First-principles data

At the MS2 level, a sheet of Ge1 Se1 shows an electron affinity of 3.32 eV.

At the revTPSS level, a sheet of Cl2 Hf1 N2 Zr1 (remark: doubtful) shows an electron affinity of 4.52 eV.

According to PBE+D3, a sheet of Ca2 O1 Se6 Sn1 (remark: doubtful) has an electron affinity of 4.40 eV.

According to DFT-PBE, a sheet of InSe (+2% biaxial strain in its plane) has an electron affinity of 4.78 eV.

At the DFT-PBE level, a sheet of Hf1 S2 Se2 Ti1 (+1% uniaxial strain along a shortest lattice vector) (remark: doubtful) shows an electron affinity of 5.51 eV.

According to DFT-PBE, a sheet of Ge5 P6 Si1 (+1.2% biaxial strain in its plane) has an electron affinity of 4.29 eV.

At the DFT-PBE level, a sheet of Sn2S3Se (remark: doubtful) shows an electron affinity of 5.39 eV.

According to DFT-HSE06, a sheet of Bi1 Ge1 Sb1 Te4 (+2% uniaxial strain in its plane, at right angles to a shortest lattice vector, other dimensions held) (remark: doubtful) has an electron affinity of 5.11 eV.

At the DFT-PBEsol level, a sheet of Bi2 Te3 shows an electron affinity of 4.47 eV.

At the rev-vdW-DF2 level, a sheet of Ge1 Sb2 Te4 (remark: doubtful) shows an electron affinity of 4.98 eV.

At the DFT-PBE level, a sheet of In1 Sb1 Te3 (+2% biaxial strain in its plane) (remark: doubtful) shows an electron affinity of 4.57 eV.

At the PBE+D3 level, a sheet of Cd1 O2 Pb1 (-1% biaxial strain in its plane) (remark: doubtful) shows an electron affinity of 2.44 eV.